DFT-HSE06 predicts that Bi at the Rh position in RhZnF6 in R-3 (on 1 of 4 sublattice sites) has a computed energy gap between occupied and unoccupied states of 0.214 eV, a net spin magnetization integrated over the cell of 4 Bohr magnetons and a maximum atom-resolved spin moment of 0.696 Bohr magnetons. DD-r2SCANH gives Si at the As position (site 1 of 2) in CaAsSe3 in P1 (on 1 of 6 sublattice sites) a computed energy gap between occupied and unoccupied states of 1.318 eV, a net spin magnetization integrated over the cell of 1 Bohr magnetons and a maximum atom-resolved spin moment of 0.215 Bohr magnetons. HISS gives Ru at the Ni position in wolframite WNiO4 (on 1 of 4 sublattice sites) (remark: not the ground state) a computed energy gap between occupied and unoccupied states of 2.147 eV, a net spin magnetization integrated over the cell of 6 Bohr magnetons and a maximum atom-resolved spin moment of 1.784 Bohr magnetons. DFT-r2SCAN predicts that Fe at the Ge position in stannite-type HgCu2GeS4 (on 1 of 4 sublattice sites) has a computed energy gap between occupied and unoccupied states of 0.000 eV.